LaAg2 [Imma, #74], +1% biaxial strain in the (010) plane
functional: r2SCAN meta-GGA
electronic density of states near the Fermi level (within about 0.2 eV): 0.818 states/eV per atom
strain-induced change in total energy: 1.734 meV per atom
mean in-plane stress σ_∥ (positive = tensile): 0.983 GPa

LiInAuSn [F-43m, #216]
functional: DFT-LDA
electronic density of states near the Fermi level (within about 0.2 eV): 0.467 states/eV per atom

WZrS3Se [P3m1, #156], at 4 GPa
functional: DFT (PBEsol)
electronic density of states near the Fermi level (within about 0.2 eV): 0.281 states/eV per atom

CrB-type HfAl [Cmcm, #63]
functional: WC
electronic density of states near the Fermi level (within about 0.2 eV): 0.555 states/eV per atom
mean magnitude of the group velocity on the Fermi surface: 4.865 10⁵ m/s